amorphous InGaZnO$_{4}$, O atom (bonded to 2 In, 1 Ga and 1 Zn; 3.57 Å from the defect) at interstitial H (charge +1; as a hydroxyl; nearest metals Ga at 2.4 Å, Ga at 2.7 Å, Zn at 2.7 Å, Ga at 2.8 Å and Ga at 3.2 Å) by DFT (r2SCAN) (remark: such values missed their lab check; a learned potential made the glass; includes a lasting rearrangement of the glass) -> ¹⁷O QCC (C_Q) -2.91 MHz, asymmetry parameter of the nuclear quadrupole interaction 0.71